Calculated properties

Compound, Symmetry, Case, Theory, Remark, Result, experiment
Hf5CrCo4, P4/mmm, -, GGA-PBEsol, -, density of states within about 0.2 eV of the Fermi level 0.869 states/eV per atom; spin polarisation near the Fermi level -12.37 %; largest spin moment on one atom 0.963 μB, -
WGe2, I4/mmm, +3.6% biaxial strain in the (001) plane, PET-MAD-S 1.6 (machine-learned potential), -, "energy relative to the unstrained cell 43.44 meV/atom; mean in-plane stress, positive in tension 11.94 GPa", -
NdPd2Sn2, I4/mmm, "uniaxially strained by -3% along [100], zero transverse strain", PBEsol+SOC, -, calculated band gap 0.00 eV, -
GaBAs2, R3m, -, GGA-PBEsol, -, shear modulus (Hill average) 61.86 GPa; Young's modulus (Hill average) 151.7 GPa; elastic constant C11 173.3 GPa; elastic constant C12 47.43 GPa; elastic constant C13 42.54 GPa; elastic constant C33 224.6 GPa, -
CaGe2Te3, Immm, -, GGA-PBEsol, -, energy of formation -0.56 eV per atom, -
MgSnO2, Pmn21, on the lattice of CdSnO2, revTPSS, -, hole mass (harmonic mean over directions) 1.076 m_e, -
C4HN5, P21/c, "uniaxially strained by +1.5% along [100], zero transverse strain", rVV10, -, mean electron mass 2.70 electron masses, -
Pb5S2Te3, R-3m, -, HSE, -, calculated band gap 1.01 eV, -
GdRu2Si2, I4/mmm, -, MACE-MPA-0 (machine-learned potential), -, volume 17.1 Å³ per atom, -
GdCoGe3, I4mm, in the unit cell of LaCoGe3, HSE, -, calculated band gap 0.00 eV, -
ScCd2Zn, Fm-3m, -, PET-MAD-S 1.6 (machine-learned potential), -, bulk modulus 76 GPa, -
UAsTe, I4/mmm, -, SevenNet-l3i5 (machine-learned potential), without LO-TO splitting, top optical phonon 178 cm⁻¹, -
AgAlP2SeS5, P1, -, DFT-LDA, doubtful: it includes the strain energy of another functional's geometry, energy of formation -0.51 eV per atom, -
B35 FeGe, -, [11-20] axis strained uniaxially by +2.4%, GGA-PBEsol, -, "density of states within about 0.2 eV of the Fermi level 0.847 states/eV per atom; spin polarisation near the Fermi level -58.02 %; largest spin moment on one atom 1.481 μB; energy relative to the unstrained cell 5.189 meV/atom; uniaxial stress, positive in tension 4.540 GPa", "unstrained FeGe (hexagonal, P6/mmm): ordered moment 1.7 μB (for Fe, neutron diffraction)"
Ti3TeSe, Cmcm, -, rev-vdW-DF2, doubtful, density of states within about 0.2 eV of the Fermi level 0.741 states/eV per atom, -
SnSi4C5, Cm, -, PET-OMat-S (machine-learned potential), without LO-TO splitting, top optical phonon 844 cm⁻¹, -
BaSrZn2Sn2, P-3m1, (0001) in-plane biaxial strain of -1.6%, GGA-PBEsol, -, "density of states within about 0.2 eV of the Fermi level 0.286 states/eV per atom; energy relative to the unstrained cell 4.126 meV/atom; mean in-plane stress, positive in tension -1.417 GPa", -
BeCu2F4, I-42m, -, r²SCAN, doubtful, hole mass (harmonic mean over directions) 4.671 m_e, -
Cu2CdSnSTe3, Cm, -, PBEsol+D3(BJ), -, density of states within about 0.2 eV of the Fermi level 0.068 states/eV per atom, -
In3BiTe4, I4/mmm, -, PET-MAD-S 1.6 (machine-learned potential), -, elastic constant C44 9.35 GPa; Poisson's ratio (Hill average) 0.325; longitudinal speed of sound in a polycrystal 2.898 km/s; transverse speed of sound in a polycrystal 1.476 km/s; elastic Debye temperature 155.6 K, -
MgTl2HfTe4, P4/nbm, -, TM, -, mean electron mass 0.31 electron masses, -
CrGaBr2F, P4/mmm, treated as non-magnetic, DFT-LDA, -, density of states within about 0.4 eV of the Fermi level 1.391 states/eV per atom, -
NaAg2PS4, I-42m, -, PET-OMat-S (machine-learned potential), without LO-TO splitting, top optical phonon 490 cm⁻¹, -
Cd2Be3Te5, I-4m2, -, GGA-PBEsol, -, hole mass (harmonic mean over directions) 0.258 m_e; shear modulus (Hill average) 24.91 GPa; Young's modulus (Hill average) 64.39 GPa; elastic constant C11 87.96 GPa; elastic constant C12 23.29 GPa, -
LuScH2ClI3, P3m1, -, HSE06+D3, -, calculated band gap 3.09 eV, -
SnHg2ZnTe4, R3m, -, DFT-LDA, -, density of states within about 0.2 eV of the Fermi level 0.271 states/eV per atom, -
Hf8Co3Cu, C222, -, PET-OMat-S (machine-learned potential), -, shear modulus (Hill average) 17.80 GPa; Young's modulus (Hill average) 50.90 GPa; Poisson's ratio (Hill average) 0.430; longitudinal speed of sound in a polycrystal 3.371 km/s; transverse speed of sound in a polycrystal 1.180 km/s; elastic Debye temperature 152.2 K, -
Ag2CdGeS3Te, Pc, -, PET-OMAD-S (machine-learned potential), -, transverse speed of sound in a polycrystal 1.633 km/s; elastic Debye temperature 188.6 K, -
C2H6N4S2, P21/c, -, r2SCAN+D3(BJ), -, mean electron mass 3.47 electron masses, -
CuCN, P6mm, +2.4% biaxial strain in the (11-20) plane, SCAN+rVV10, -, calculated smallest direct gap 1.577 eV, -
CoAg2CuSn4, P3m1, -, r²SCAN, -, density 8.375 g/cm³; mean distance to the nearest neighbour 2.640 Å; lattice constant a 4.125 Å; lattice constant c 10.94 Å; mean distance from the Ag site to its 8 nearest neighbours 2.849 Å, -
Fe5In2Si, Fmmm, -, HSE, not the ground state, calculated band gap 0.00 eV, -